Computed values

* zinc-blende gallium arsenide, substitutional S impurity at the As site next to a vacant As site (S_As–Va_As), spin state with total moment 1 μB for defect charge +1 and 0 μB for defect charge 0: DFT (r2SCAN) (remark: one charge is never the lowest (negative U); such values missed their lab check) energy released on relaxing charge state 0 from the equilibrium geometry of charge state +1 to its own 0.29 eV